Simulation summary

1. trigonal TiPtS₃Te (#156): rVV10 lowest q = 0 optical phonon frequency ν_opt (minus sign if imaginary) 24.60 cm-1
2. tetragonal Li₂ScGaSe₄ (#82): vdW-DF3-opt1 directional harmonic mean hole mass ⟨1/mh*⟩⁻¹ 1.240 m_0
3. monoclinic Sr₃Al₂As₃P (#5): r2SCAN meta-GGA directional harmonic mean hole mass ⟨1/mh*⟩⁻¹ 0.352 m_0, largest normal-mode wavenumber at the simulation cell's Brillouin-zone center 388.8 cm-1, mixing enthalpy with respect to C2/c Sr₃Al₂P₄ and C2/c Sr₃Al₂As₄ -6.806 meV atom⁻¹
4. Pb2Sn2Te3Se (Cm): DFT (PBEsol) bulk elastic modulus 47 GPa